Computed values

* LaMgAg (P-62m, no. 189), neutral lanthanum vacancy: r2SCAN meta-GGA change in net magnetic moment per vacancy 0.00 μB